| compound | system | theory | remark | ⁷¹Ga QCC (C_Q) [MHz] | asymmetry η_Q of the quadrupole coupling tensor |
|---|---|---|---|---|---|
| amorphous InGaZnO4 | Ga atom (bonded to 4 O at 1.79 to 1.88 Å), quenched sample no. 5, free of defects | r²SCAN | such values missed their lab check; a learned potential made the glass | 19.0 | 0.33 |